Calculated properties

optB86b-vdW gives an isolated sheet of ZrTi2S6 an electron affinity (EA) of 5.78 eV.
r2SCAN predicts that ordered Cs0.5Rb0.5Cl0.5I0.5 (space group No. 99) (remark: doubtful: it includes the strain energy of another functional's geometry) has an E_f of -2.02 eV/atom.
GFN1-xTB (tight binding) predicts that In4SbP3 (space group P-43m) (+2.4% biaxial strain in the (001) plane, other dimensions held) has a frequency of the lowest Γ-point optical mode (negative values denote imaginary frequencies) of 39.57 cm-1.
MACE-MPA-0 (machine-learned potential) gives NaBiRu2O6 (space group No. 123) (remark: without LO-TO splitting) a top zone-centre optical mode of 714 cm-1.
PBEsol gives t-ZrO2 (-0.75% strain applied along the [110] axis) an energy difference ΔE with respect to the unstrained lattice of 0.918 meV per atom and a σ_uniaxial (tensile > 0) of -3.216 GPa.
SCAN gives TiMo2Si6 (space group No. 21) a calculated band gap of 0.00 eV.
r2SCAN predicts that Ge7Sn5 (space group No. 146) has a D_calc of 5.499 g/cm3, a nearest-neighbor distance averaged over all atoms of 2.550 Å, an a-axis length of 7.383 Å, a c-axis lattice parameter of 21.15 Å and an average distance from the Sn site to its 4 nearest neighbors of 2.683 Å.
r2SCAN gives Co2Pt2GeSi3 (space group Pm) (remark: doubtful: it includes the strain energy of another functional's geometry) an E_f of -0.53 eV/atom.
PBEsol predicts that La3Sn (space group No. 221) has an E_f of -0.53 eV/atom.
PBE+SOC gives Hg2PBr (space group No. 156) a D(E) averaged from about 0.2 eV below to about 0.2 eV above EF of 0.258 states/eV per atom and an average Fermi velocity of 5.722 10⁵ m/s.
PW91 predicts that ordered RbKSe1.5S1.5 (space group No. 8) has a directionally averaged hole effective mass (harmonic mean) of 2.190 m0.
r2SCAN+D3(BJ) predicts that Ru11Rh (space group No. 38) (-2.4% (010) biaxial strain) has a D(E) averaged from about 0.4 eV below to about 0.4 eV above EF of 0.758 states/eV per atom, an energy difference ΔE with respect to the unstrained lattice of 36.48 meV per atom and an average in-plane stress (σxx + σyy)/2 (tensile > 0) of -18.78 GPa.
WC gives ordered Mg0.5Zn0.5O (space group No. 166) (remark: doubtful: it includes the strain energy of another functional's geometry) a ΔE relative to Cm of 2.34 meV per atom.
PBEsol predicts that RuFe2Ni (space group No. 123) has an a-axis length of 2.980 Å, a c-axis lattice parameter of 5.197 Å, a D_calc of 9.769 g/cm3, a nearest-neighbor distance averaged over all atoms of 2.443 Å, a distance from ruthenium to the closest atom in its first coordination shell of 2.526 Å and a distance from Ru to its farthest first-shell neighbor of 2.599 Å.
PBE predicts that In3PAsSb (space group No. 44) (-0.75% (001) biaxial strain) has a volume of 30.2 Å³ per atom.
PET-OMat-S (machine-learned potential) gives Al2PBi (space group No. 160) a Voigt–Reuss–Hill shear modulus of 27.00 GPa, an isotropic Young's modulus in the Voigt–Reuss–Hill (VRH) scheme of 68.96 GPa, a C11 of 89.66 GPa, a C12 of 32.28 GPa, a C13 of 29.11 GPa and a C33 of 104.8 GPa.